Simulation summary

Formula	Symmetry	Case	Method	Remark	Result
monoclinic hafnium(IV) oxide	-	Si_Hf-V_O complex, q = -2, 3-fold coordinated O site, host O–Hf bond lengths 2.04–2.14 Å	r²SCAN	such values missed their lab check	initial-state O 1s core-level binding energy shift relative to the pristine crystal for an atom 3.0 Å from the defect center (higher value of 2 inequivalent site types at that distance) -0.17 eV; initial-state O 1s core-level binding-energy shift relative to the perfect crystal (single atom 3.1 Å from the defect center, lower value of the 2 inequivalent sites at that distance) -0.22 eV; initial-state O 1s core-level binding energy shift relative to the pristine crystal for an atom 3.1 Å from the defect center (higher value of 2 inequivalent site types at that distance) -0.08 eV; initial-state O 1s BE shift vs. the perfect crystal (avg. of 2 atoms, 3.6 Å from defect center) -0.99 eV; initial-state O 1s core-level shift ΔE_B with respect to the perfect crystal for the atom at 3.7 Å from the defect centre -0.28 eV; initial-state O 1s core-level shift ΔE_B with respect to the perfect crystal for the atom at 5.2 Å from the defect centre -0.66 eV
niobium disilicide	P6₂22, No. 180	freestanding 0.44-nm-thick (0001)-oriented thin film, 2-atomic-layer-thick film	r²SCAN	this method missed its lab check on elements' work functions	WF 4.35 eV
gaseous CHF3	-	-	PBE0-D3(BJ)	-	molecular dipole moment 1.58 D; HOMO energy level -11.39 eV; calculated energy difference between the LUMO and the HOMO 11.34 eV; zero-point vibrational correction 66.6 kJ mol⁻¹; standard molar entropy at 298 K 260 J/(mol K); harmonic frequency of the strongest IR band 1173 1/cm
CrB-type AlHf	-	-	r²SCAN	not checked against measurements	squared Drude plasma frequency (ħω_p)² along a 42.6 eV²; bb component of the squared intraband plasma frequency, (ħω_p,bb)² 12.7 eV²; ħ²ω_p² (Drude, E ∥ c) 14.6 eV²
T-phase (P42/nmc) ZrO₂ (110) film with 6 layers of metal ions and vacuum on both sides	-	orientation given for a 3.6 × 3.6 × 5.2 Å bulk cell, each surface carrying 2 adsorbed NH₃ per 26 Å²	LDA on r²SCAN+rVV10 geometries	not checked against measurements; it may have no barrier to the lower form; sensitive to the arrangement of H; only metastable	unsigned vacuum potential jump ΔV_vac between opposite faces 0.01 eV
IGZO	R3m, No. 160	Ge_Zn defect, orientationally averaged, ordered configuration, +2 charge state, without scattering by free carriers	HSE06 (partly with r²SCAN force constants) + T-matrix and Boltzmann transport	the same calculation in r2SCAN missed its lab check on dopants that give free carriers; the defect's scattering is probably a little low; the real, disordered material conducts heat much less well	κ_lat(300 K) at a defect concentration of 1×10¹⁷ cm⁻³ 25.4 W/(m K); 300 K lattice thermal conductivity at a defect density of 1E18 cm-3 25.3 W/(m K); phononic thermal conductivity at 300 K with 1 × 10¹⁹ defects per cubic centimetre 24.7 W/(m K); phononic thermal conductivity at 300 K with 1 × 10²⁰ defects per cubic centimeter 21.0 W/(m K); κ_ph (T = 300 K, n_def = 1 × 10²¹ cm⁻³) 12.7 W/(m K)
alpha-aluminum(III) oxide	R3̄c, No. 167	Pb_Al defect, q = +1	r²SCAN + T-matrix	not checked against measurements; the defect's scattering is probably a little low; a weak resonance can come from the cell's size	resonant frequency of phonon–defect scattering 3.2 THz
gaseous SeO2(OH)2	-	name: dihydroxodioxoselenium	ωB97X-D3(BJ)	-	Hirshfeld charge of the selenium atom 0.74 e; partial charge (Hirshfeld) per terminal O on the central Se -0.35 e; charge on each hydroxyl ligand (Hirshfeld) -0.02 e
pair of neutral Fe and Ni atoms in vacuum	-	lowest potential curve found, separated-atom asymptote set to zero	scalar-relativistic r²SCAN	not checked against measurements	V(r = 1.2 Å) 22.73 eV; V(r = 1.3 Å) 12.88 eV; V(r = 1.4 Å) 6.773 eV; V(r = 1.5 Å) 2.997 eV; V(r = 1.6 Å) 0.693 eV; V(r = 1.8 Å) -1.425 eV
sinoite (disilicon dinitride oxide)	-	P_Si-Hᵢ complex, charge 0, C1 symmetry, local vibrational mode: the 3rd highest of 4, a bend or wag of H across its bond to P	HSE06 at r²SCAN's lattice	may lie within the host's longitudinal optical band	harmonic vibrational frequency 1287 1/cm
GeCl4 adsorbed on Si(100)-(2×1), with one OH and one H on each dimer, and every OH on the same side of the row	-	coverage 0.85 per nm², reacted: split into GeCl3 (on Si) and Cl (on Si), 1 Ge-Cl bond opened	r²SCAN+rVV10	not checked against measurements; the clean slab may have lower forms; other products may be lower	adsorption energy with surface reaction, referenced to the gas-phase molecule (exothermic negative) -1.37 eV
MoOCl₄* → MoCl₄* + O* on the Si-terminated Mo₅Si₃(110) surface	-	-	harmonic transition-state theory on r²SCAN+rVV10//rev-vdW-DF2	the same calculation in rev-vdW-DF2 missed its lab check on barriers; it probably has a faster way to split; further bonds break past the saddle	log10(k_f/s⁻¹) at 200 °C 9.7; log10(k_f/s⁻¹) at 300 °C 10.3; log10(k_f/s⁻¹) at 400 °C 10.7; log10 of the reaction probability per incident gas molecule at 300 °C 0.0
Si₃N₄ on the polar planes of GaN	-	N atom (bonded to 1 Si at 1.75 Å and 3 Ga at 1.93 to 2.02 Å; 0.8 Å into the GaN from the interface at the N face (000-1) of GaN) in a stack	HSE06	one small model of the interface	IAO-derived net atomic charge q(N) in the ground state -0.91 e
bare (111) face of copper	-	inhibitor layer of HCOOH (bound by HCOOH → CHO2* + ½ H2), surface cell area 1.48 nm²	optB88-vdW//r²SCAN+rVV10	r2SCAN+rVV10 missed its lab check on layers' densities and losses	full-layer coverage, until sites run out or further molecules gain over 0.5 eV less than the first 6.7 molecules per nm²
polar orthorhombic (Pca21) ZrO₂ with Ga on 6.25% of the cation sites and Ta on 6.25% of the cation sites	-	fully relaxed, single Zr₂₈Ga₂Ta₂O₆₄ SQS	r²SCAN+rVV10	not checked against measurements	one third of the trace of the optical dielectric tensor 5.05
the gas-phase reaction SiI3N(C(CH3)(NCH(CH3)2))(CH(CH3)2) → SiI3NHCH(CH3)2 + CH3CH(CH3)NCCH2	-	-	ωB97M(2)//PBE0-D3(BJ)	not checked against measurements	reaction enthalpy at 298 K 148.2 kJ mol⁻¹